DFT results

At the HSE06 level, a (001)-oriented surface of Ge (germanium) (5.8 Å film, hydrogen-capped) shows a computed lowest direct bandgap of 2.528 eV.
According to PBE+D3(BJ), monoclinic VSn2PtS8 in No. 3 has a net magnetization of 0.1 μB per atom.
At the rev-vdW-DF2 level, a (110) thin film of TiFe (about 8 Å thick, with Os for the outermost Fe) shows a vacuum work function of 5.1 eV.
According to r2SCAN, Cd substituting for Ag (site 5 of 5) in orthorhombic AuAg12In3 in No. 47 (4.17% Cd) has a DOS near E_F (about ±0.4 eV) of 0.275 states/eV per atom.
According to SevenNet-l3i5+D3(BJ) (machine-learned potential), tetragonal ScTaO4 (scandium tantalate) in No. 119 has an enthalpy of formation of -3.2 eV per atom.
According to LDA, a neutral missing As atom in tetragonal Al3As2Sb in No. 119 (30-atom cell) (remark: doubtful: the moment doesn't fit the electron count, so bands are partly filled on this k-mesh) has a net spin magnetic moment per cell of 0.886 μ_B and a highest spin moment of any atom of 0.144 μ_B.
At the PBEsol level, a cubic PdCd3(111) slab in No. 221 (7.2 Å film) (remark: doubtful: the k-mesh, or the interpolation on it, may be too coarse) shows a vacuum work function of 4.4 eV.
At the r2SCAN level, a neutral missing N atom (next to 4 Ge) in rhombohedral Ge5SiN8 in No. 166 (28-atom cell, from the pure elements) shows a formation energy of 3.3 eV.
According to AM05, a neutral missing Ca atom in monoclinic CaMgO4 in No. 14 (24-atom cell) has a computed maximum gap around the Fermi energy of 2.565 eV and a computed highest occupied to lowest unoccupied eigenvalue gap of 0.000 eV.
According to PBEsol+D3(BJ), a sheet of Ga2TeSe in P3m1 (4 layers) (remark: doubtful) has a valence band maximum below the vacuum level of 4.2 eV.
According to PET-OMat-S (machine-learned potential), orthorhombic RbKBaSr5 in No. 38 has a B_0 of 8 GPa.
At the HSE06 level, Al substituting for Ge (site 2 of 2) in 4H-GeC in P63mc (under -2% of biaxial strain in the (0001) plane, 1 in 16) shows a computed maximum gap around the Fermi energy of 2.546 eV and a computed highest occupied to lowest unoccupied eigenvalue gap of 0.000 eV.
According to r2SCAN+rVV10, monoclinic In2Ga4Se3S3 in No. 8 (remark: doubtful: it includes the strain energy of another functional's geometry) has an enthalpy of formation of -0.7 eV per atom.
According to r2SCAN, O substituting for N (site 2 of 3) in monoclinic TaNb3PN3 in No. 6 (1 in 12) has a unit cell dimension a of 5.306 Å, a b of 3.045 Å, a cell length c of 6.008 Å, an average bond length at the dopant site (6 nearest neighbors) of 2.357 Å and a volume change per atom of 0.192 %.
At the PBEsol level, hexagonal MoPb2 in No. 180 shows a unit cell dimension a of 5.445 Å, a cell length c of 7.546 Å, a mass density of 13.12 g/cm^3, an average nearest-neighbour interatomic distance of 2.953 Å and a minimum interatomic distance of 2.953 Å.
According to PBE, a (001) thin film of PtGa (about 8 Å thick, with Al for the outermost Pt) has an average nearest-neighbour interatomic distance of 2.568 Å, a separation of the outermost nuclei along the surface normal of 5.901 Å and a nearest-neighbor distance between a substituted site and the rest of the film of 2.614 Å.